{"formula": "CoTeBr", "sg": "C2/m", "case": "sheet, 3 layers", "xc": "DFT-r2SCAN", "electron affinity (EA) [eV]": 4.44}